At the r²SCAN+rVV10 level, Mg₂Cd₂Te₃Se (space group P4̄m2) shows a formation energy from the elements of -0.86 eV/atom.

According to r2SCAN meta-GGA, Sc₄SbTe₃ (space group P6₃/mmc) has a formation energy from the elements of -1.31 eV/atom.

At the r²SCANh level, Mg₂CdZnS₄ (space group I4̄2m) shows a formation energy from the elements of -1.30 eV/atom.

According to r2SCAN meta-GGA, Hf₂₄Ge₇O₆₀(CO₄) (space group P4̄2m) has a formation energy from the elements of -3.26 eV/atom.

At the r2SCAN meta-GGA level, NaCaRuGe2 (space group C2/m) shows a formation energy from the elements of -0.40 eV/atom.

At the r2SCAN meta-GGA level, Cu₃PSe₂S₂ (space group Pmn2₁) shows a formation energy from the elements of -0.27 eV/atom.

According to r2SCAN meta-GGA, Ruddlesden-Popper SrNdCoO₄ (space group I4mm) has a formation energy from the elements of -2.69 eV/atom.

According to r²SCAN+rVV10, Nd₂CdSb₄ (space group P4̄m2) has a formation energy from the elements of -0.86 eV/atom.

At the r2SCAN meta-GGA level, ZrRuAs (space group P-62m) shows a formation energy from the elements of -0.95 eV/atom.

At the r²SCAN+rVV10 level, Ga₄GeSb₂Te (space group I4̄2m) shows a formation energy from the elements of -0.21 eV/atom.

According to rev-vdW-DF2, BTe (space group R3̄m) has a formation energy from the elements of 0.18 eV/atom.

At the r2SCAN meta-GGA level, Sr3Al2O6 (space group R32) shows a formation energy from the elements of -3.18 eV/atom. In experiments on Sr3Al2O6 (Pa-3), the formation enthalpy is -3544.7 kJ/mol, or -3.3398 eV/atom (298 K).

According to DFT (PBEsol), D03 Ta₃W has a formation energy from the elements of -0.04 eV/atom.

According to r2SCAN meta-GGA, Ca2Al2Sn2O9 (space group Pbcn) has a formation energy from the elements of -2.79 eV/atom.

According to r2SCAN meta-GGA, SrSiF₆ (strontium silicofluoride) (space group R3̄m) has a formation energy from the elements of -3.81 eV/atom.

According to r2SCAN meta-GGA, AgBi₁₅V₁₆O₆₄ (space group I4̄m2) (treated as non-magnetic) has a formation energy from the elements of -2.06 eV/atom.

According to r2SCAN meta-GGA, NaCu₂NbS₄ (space group Ama2) has a formation energy from the elements of -0.89 eV/atom.

At the HSE06 hybrid DFT level, CaCu2S2 (space group P-3m1) shows a formation energy from the elements of -1.12 eV/atom.

According to r2SCAN meta-GGA, Ti₃₆F (space group P3̄m1) (treated as non-magnetic) has a formation energy from the elements of -0.09 eV/atom.

At the r2SCAN meta-GGA level, UIrAl (space group P6̄2m) shows a formation energy from the elements of -0.80 eV/atom.

At the r2SCAN meta-GGA level, TeF₄ (tellurium(IV) fluoride) (space group P2₁2₁2₁) shows a formation energy from the elements of -2.23 eV/atom. Experiment gives it a formation enthalpy of -1032.2 kJ/mol (298 K).

At the r²SCAN+rVV10 level, Y3InSe6 (space group Cmc21) shows a formation energy from the elements of -1.80 eV/atom.

At the r2SCAN meta-GGA level, Ba5Sn3 (space group I4/mcm) shows a formation energy from the elements of -0.77 eV/atom.

At the r²SCAN+U level, Fe₉Ga₇O₂₄ (space group P1) shows a formation energy from the elements of -1.89 eV/atom.

According to r²SCAN+rVV10, Tl₂Mg₃Cl₈ (space group C2/m) has a formation energy from the elements of -1.90 eV/atom.

At the HSE06+D3 level, Zn₃BeTe₄ (space group P4̄3m) shows a formation energy from the elements of -0.49 eV/atom.

At the r²SCAN+rVV10 level, Ca₃Zn₃Te₂O₁₂ (space group Ia3̄d) shows a formation energy from the elements of -2.16 eV/atom.

At the r²SCAN+U level, Ca₂MnNbO₆ (space group P1̄) shows a formation energy from the elements of -3.02 eV/atom.

At the r2SCAN meta-GGA level, Nd₂Ni₂In (space group P4/mbm) shows a formation energy from the elements of -0.44 eV/atom.

According to r2SCAN meta-GGA, Lu₈CuGe₃O₂₀ (space group P1) has a formation energy from the elements of -2.94 eV/atom.

According to r2SCAN meta-GGA, CaCo₂Si₃ (space group Cmcm) has a formation energy from the elements of -0.51 eV/atom.

According to r2SCAN meta-GGA, Ca3YPd4 (space group P4/mmm) has a formation energy from the elements of -0.74 eV/atom.